Task: estimate the SevenNet-l3i5 (machine-learned potential) result for Al₅NAsP₂Sb (Cm, no. 8).
Answer: bulk modulus B0 74 GPa

Task: estimate the MACE-MPA-0 (machine-learned potential) result for Ag₂Al₂SO₃ (Pc, no. 7).
Answer: bulk modulus B0 73 GPa

Q: What does vdW-DF2 give for SrPbAlTaO6 (F-43m)?
A: The bulk modulus B0 is 161 GPa.

Q: What does MACE-MPA-0 (machine-learned potential) give for Mg2Zr2Zn (I4/mmm)?
A: The bulk modulus B0 is 60 GPa.